First-principles data

According to ωB97X-D3(BJ), the transition state of the gas-phase reaction Ru(cymene) + C6H5OH → RuH(OC6H5)(cymene) (triplet path; second reactant: a molecular model of a phenolic hydroxyl; surface modeled: an oxidised carbon mask, or a resist; cymene: p-cymene) (remark: another of the model's groups binds in the highest saddle, which may lie too low) has an abs(ν_imag) of 1038 cm⁻¹, a Ru–C bond length for the shorter additional bond between the two reactants of 2.28 Å, a MBO(Ru–C) for the shorter additional inter-reactant bond of 0.40, a r(Ru-C) for the longer additional inter-reactant bond of 2.30 Å, a Ru–C Mayer bond order (longer extra bond linking the reactants) of 0.32 and a Hirshfeld partial charge summed over the first reactant's atoms of 0.25 e.

At the optB88-vdW//rev-vdW-DF2 level, the reaction Ir(EtCp)(cod)* → Ir(cyclo[C(CH2CH2)CHCHCHCH])(cod)* + H* on Ir(100) (cod: 1,5-cyclooctadiene) (remark: this method puts whole depositions too far uphill; an adsorbate's ring lies on the surface, and has nearly left its metal) shows an energy of reaction with all species adsorbed separately of -3.16 eV.

According to rev-vdW-DF2, subsurface interstitial N under the stepped Rh(211) surface (the most weakly bound atom of an adsorbed layer of 5.6 N atoms/nm² (4 per cell), with the others left on the surface, most stable site 2.15 to 4.3 Å deep) has a N height above the topmost atoms of the clean surface of -3.72 Å, a nearest-neighbor N–Rh distance of 1.99 Å, a distance from N to its nearest N neighbor in the adlayer of 4.64 Å and an atoms-in-molecules (AIM) charge of nitrogen of -0.83 e.

At the LC-ωPBE-D3(BJ)/SMD//B3LYP-D4 with no outer waters level, the aqueous conversion of [Fe(C2O4)2(H2O)2]²⁻ (octahedral, quintet, ligand bound by 4 carboxyl O) to [Fe(C2O4)2(H2O)3]²⁻ (octahedral, quintet, ligand bound by 3 carboxyl O) (balanced by liquid water; ligand, in any protonation state: oxalate) (remark: not checked against measurements) shows a standard Gibbs energy change (ΔG°, 25 °C) of 36.1 kJ/mol.

At the r2SCAN + T-matrix and Boltzmann transport level, Si incorporated on the O sublattice in β-gallium oxide (C2/m) (threefold (two tetrahedral Ga neighbors) O site, neutral, Si relaxed off the site, 1e20 defects/cm³, axes b < c < a) (remark: this method missed its lab check) shows a lattice contribution to the thermal conductivity parallel to a at 300 K of 11.6 W m-1 K-1, a phonon thermal conductivity in the b direction at 300 K of 17.4 W m-1 K-1 and a κ_lat normal to the ab plane at 300 K of 14.9 W m-1 K-1.

At the HSE06 on r2SCAN geometries level, an O atom (bonded to 2 Ga and 1 Zn; 3.71 Å from the defect) at interstitial H (charge -1; as a hydroxyl; nearest metals Zn at 2.2 Å, Zn at 2.3 Å, Ga at 2.4 Å, Ga at 2.5 Å and Zn at 2.6 Å) in amorphous Ga-Zn oxide (Ga:Zn = 1:1) (remark: such values missed their lab check; a learned potential made the glass; metals trap two of the electrons; includes a lasting rearrangement of the glass) shows a ¹⁷O C_Q of 6.38 MHz.

At the GGA-PBEsol level, a lone Co adatom on two epitaxial Pt monolayers strained to the in-plane lattice of the underlying Ru(0001) (remark: not checked against measurements; the adatom is metastable, as it's lower once it enters or rearranges the surface; the added element's arrangement is assumed) shows an adatom migration barrier for hopping in the most favorable direction of 0.221 eV.

At the r²SCAN level, an O atom (bonded to 1 In, 1 Ga and 2 Zn; 2.83 Å from the defect) at interstitial H (charge +1; as a hydroxyl; nearest metals Ga at 2.4 Å, Zn at 2.5 Å, Ga at 2.8 Å, Zn at 2.9 Å and Ga at 3.1 Å) in amorphous In-Ga-Zn-O (In:Ga:Zn = 3:2:1) (remark: not checked against measurements; a learned potential made the glass; without the cell's charged background, about 0.2 eV higher per unit of positive charge; with the core hole its sign may differ) shows an initial-state chemical shift of the O 1s binding energy from its mean in the defect-free film of 0.20 eV and an O 1s binding energy shift in the initial-state approximation, relative to the same atom without the defect of -0.03 eV.

At the ωB97M-V//ωB97X-D3(BJ) level, the product complex of the gas-phase protolysis Sc(Me-amd)3 + HCl → Sc(Me-amd)2Cl + HMe-amd (singlet; HMe-amd: N,N'-dimethylacetamidine, Me-amd: N,N'-dimethylacetamidinate) (remark: not checked against measurements) shows a ΔH_298 with respect to the isolated reactants of -151.0 kJ/mol.

According to rev-vdW-DF2//r2SCAN+rVV10, the etch step (*O)2SnF2 + HF(g) + H2O(g) → (*O)SnF3···*OH + H2O(g) (HF adding across the Sn-O back bond, with H2O as the proton's relay; once the site has reacted with 1 HF; Sn in place of the reacting Si atom; the site also has a dative bond to *OH) on α-cristobalite SiO2(101) with 4.9 single silanols per nm² (1.63 nm² cell) (remark: r2SCAN+rVV10 missed its lab check on barriers; a barrierless path may exist; a higher saddle may lie on the way; the saddle covers only a later part of the step) has an E(TS) − E(adsorbed reactants) of 0.46 eV.

At the r²SCAN level, an O atom (bonded to 2 Ga and 2 Zn; 3.27 Å from the defect) at an O vacancy (charge 0; the missing O was bonded to 2 Ga and 1 Zn; nearest metals Ga at 1.6 Å, Ga at 1.9 Å, Zn at 2.6 Å, Ga at 3.0 Å and Ga at 3.1 Å) in amorphous In-Ga-Zn-O (In:Ga:Zn = 1:2:1) (remark: not checked against measurements; a learned potential made the glass; with the core hole its sign may differ) shows an initial-state chemical shift of the O 1s binding energy from its mean in the defect-free film of 0.11 eV and an O 1s binding energy shift in the initial-state approximation, relative to the same atom without the defect of -0.05 eV.

According to r2SCAN ΔSCF on HSE06 geometries, a Ga atom (bonded to 1 O at 1.79 Å and 2 N at 1.84 to 1.85 Å; bonded to the added O; 0.9 Å into the GaN from the interface at the Ga face (0001) of GaN) at a Ga dangling bond (backed by three N) with added O (charge +1; 0.3 Å into the GaN from the interface at the Ga face (0001) of GaN) in a stack of SiO2 on the polar faces of GaN (remark: atoms' shifts narrowly missed their lab check; one small model of the interface) has a Ga 2p core-level shift relative to the mean binding energy inside defect-free GaN of 1.24 eV.